Compound	System	Theory	Remark	Result
AlMe3 adsorbed on bare C54-TiSi2(001)	coverage 0.64 per nm², intact	rev-vdW-DF2	not checked against measurements; the thin slab distorts; the surface is metastable, as it has a lower form; a bond of the surface opens	adsorption energy with respect to half a free trimethylaluminium dimer -1.27 eV
(CH3)3CN_ads on molybdenum (111)	-	rev-vdW-DF2	-	Bader charge on the adsorbate (net) -1.01 e; work function shift on adsorption at 1 adsorbate per 1.2 nm² -0.61 eV; highest adsorbate normal-mode frequency (harmonic approximation) 3000 cm⁻¹